{"formula": "cadmium(II) bromide (CdBr₂)", "case": "two-dimensional crystal", "xc": "PET-OMAD-S (machine-learned potential)", "mean in-plane Young's modulus of the sheet [N/m]": 23.81}
{"formula": "boron nitride (BN)", "case": "two-dimensional crystal", "xc": "DFT-r2SCAN", "mean in-plane Young's modulus of the sheet [N/m]": 289.9}
{"formula": "Sb₂STe₂", "case": "two-dimensional crystal", "xc": "DFT-PBE", "mean in-plane Young's modulus of the sheet [N/m]": 45.91}
{"formula": "Sb2Te3", "case": "sheet", "xc": "DFT-PBEsol", "mean in-plane Young's modulus of the sheet [N/m]": 59.17}
{"formula": "B₃P₂N", "case": "two-dimensional crystal", "xc": "DFT-PBEsol", "mean in-plane Young's modulus of the sheet [N/m]": 163.7}
{"formula": "InGaO2", "case": "sheet", "xc": "SevenNet-0 (machine-learned potential)", "mean in-plane Young's modulus of the sheet [N/m]": 56.42}
{"formula": "InGaSSe", "case": "two-dimensional crystal", "xc": "PET-MAD-S 1.6 (machine-learned potential)", "mean in-plane Young's modulus of the sheet [N/m]": 60.85}
{"formula": "LiO₄Br", "case": "two-dimensional crystal", "xc": "DFT (LDA)", "mean in-plane Young's modulus of the sheet [N/m]": 16.98}
{"formula": "tin(IV) sulfide (SnS₂)", "case": "two-dimensional crystal", "xc": "DFT (LDA)", "mean in-plane Young's modulus of the sheet [N/m]": 73.62}
{"formula": "thallium gallium telluride (TlGaTe₂)", "case": "two-dimensional crystal", "xc": "DFT-PBEsol", "mean in-plane Young's modulus of the sheet [N/m]": 44.67}
{"formula": "MoSeTe", "case": "sheet", "xc": "PET-OMAD-S (machine-learned potential)", "mean in-plane Young's modulus of the sheet [N/m]": 96.25}
{"formula": "Ga₃P₂N", "case": "two-dimensional crystal", "xc": "PET-OMAD-S (machine-learned potential)", "mean in-plane Young's modulus of the sheet [N/m]": 74.02}
{"formula": "titania (TiO₂)", "case": "two-dimensional crystal", "xc": "DFT-r2SCAN", "mean in-plane Young's modulus of the sheet [N/m]": 167.4}
{"formula": "GeSb₂S₄", "case": "two-dimensional crystal", "xc": "PET-OMat-S (machine-learned potential)", "mean in-plane Young's modulus of the sheet [N/m]": 69.72}
{"formula": "stannic oxide (SnO₂)", "case": "two-dimensional crystal", "xc": "DFT (LDA)", "mean in-plane Young's modulus of the sheet [N/m]": 125.5}
{"formula": "WTe2", "case": "sheet", "xc": "DFT-r2SCAN", "mean in-plane Young's modulus of the sheet [N/m]": 92.09}
{"formula": "boron phosphide (BP)", "case": "two-dimensional crystal", "xc": "DFT-PBEsol", "mean in-plane Young's modulus of the sheet [N/m]": 136.2}
{"formula": "InGaS2", "case": "sheet", "xc": "DFT-PBEsol", "mean in-plane Young's modulus of the sheet [N/m]": 67.30}
{"formula": "tin(IV) selenide (SnSe₂)", "case": "two-dimensional crystal", "xc": "PET-MAD-S 1.6 (machine-learned potential)", "mean in-plane Young's modulus of the sheet [N/m]": 57.02}
{"formula": "lead sulphide (PbS)", "case": "two-dimensional crystal", "xc": "DFT-PBEsol", "mean in-plane Young's modulus of the sheet [N/m]": 54.99}
{"formula": "ZrSSe", "case": "two-dimensional crystal", "xc": "GFN1-xTB (tight binding)", "mean in-plane Young's modulus of the sheet [N/m]": 45.19}
{"formula": "silicon (Si)", "case": "two-dimensional crystal", "xc": "GFN1-xTB (tight binding)", "mean in-plane Young's modulus of the sheet [N/m]": 56.93}
{"formula": "InSbS3", "case": "sheet", "xc": "DFT-PBEsol", "mean in-plane Young's modulus of the sheet [N/m]": 61.80}
{"formula": "molybdenum ditelluride (MoTe₂)", "case": "two-dimensional crystal", "xc": "DFT-PBEsol", "mean in-plane Young's modulus of the sheet [N/m]": 87.72}
{"formula": "ordered In₀.₅Ga₀.₅Te", "case": "two-dimensional crystal", "xc": "DFT (LDA)", "mean in-plane Young's modulus of the sheet [N/m]": 51.79}
{"formula": "YOBr", "case": "sheet", "xc": "DFT (LDA)", "mean in-plane Young's modulus of the sheet [N/m]": 120.3}
{"formula": "niobium ditelluride (NbTe₂)", "case": "two-dimensional crystal", "xc": "PET-OMat-S (machine-learned potential)", "mean in-plane Young's modulus of the sheet [N/m]": 28.17}
{"formula": "gold monochloride (AuCl)", "case": "two-dimensional crystal", "xc": "PET-OMAD-S+D3(BJ) (machine-learned potential)", "mean in-plane Young's modulus of the sheet [N/m]": 9.81}
{"formula": "Sc₂SeTe₂", "case": "two-dimensional crystal", "xc": "DFT-PBEsol", "mean in-plane Young's modulus of the sheet [N/m]": 70.95}
{"formula": "WSSe", "case": "two-dimensional crystal", "xc": "Stillinger-Weber (force field)", "mean in-plane Young's modulus of the sheet [N/m]": 122.0}
{"formula": "boron arsenide (BAs)", "case": "two-dimensional crystal", "xc": "WC", "mean in-plane Young's modulus of the sheet [N/m]": 111.5}
{"formula": "ordered Sn₀.₅Ge₀.₅Se₂", "case": "two-dimensional crystal", "xc": "WC", "mean in-plane Young's modulus of the sheet [N/m]": 63.65}